First-principles data

TaScO4 in I-4m2 was studied in AM05, where its hole effective mass mh* harmonically averaged over directions equals 1.915 m0.